compound; symmetry; functional; lattice constant a [Å]; lattice constant b [Å]; lattice constant c [Å]; density [g/cm³]; mean distance to the nearest neighbour [Å]; β of the conventional cell [°]
Sc2Ga2SiO8; C2/m; PBEsol; 11.57; 2.948; 9.727; 4.633; 1.881; 123.6